DFT results

Compound  Case  Theory  Remark  Hf 4f7/2 core-level binding energy (CLBE, from the surface's pre-adsorption vacuum level, aligned to one measured peak) [eV]
amorphous HfO2 surface at a coverage of 6.7 F atoms per nm²  surface Hf atom (bonded to 3 O and 4 F, and to O of the adsorbate; 2.7 Å below the adsorbate-free surface's top heavy atom) beside intact adsorbed N2O, adsorbed at an areal density of 0.84/nm²  PBEsol ΔSCF on r²SCAN+rVV10 geometries  its lab check passed, but had no case like this; one small patch, and a learned potential made the glass; the surface is metastable, as it has a lower form; its calibration, in a metal, may not carry over; less sure for a transition metal in a compound  22.44